Computed values

SiH2I2 adsorbed on Si/Ti-terminated Ti5Si3(0001) by RPBE//rev-vdW-DF2 (remark: the same calculation in rev-vdW-DF2 missed its lab check on binding energies; the program warned about an electronic state; an adsorbate has partly split; some starts fell apart, so it may be short-lived) -> adsorption Gibbs free energy ΔG_ads(T, p) at T = 200 °C and p = 10 Pa, harmonic approximation -0.54 eV, adsorption Gibbs free energy ΔG_ads(T, p) at T = 300 °C and p = 10 Pa, harmonic approximation -0.27 eV, adsorption Gibbs free energy ΔG_ads(T, p) at T = 400 °C and p = 10 Pa, harmonic approximation -0.01 eV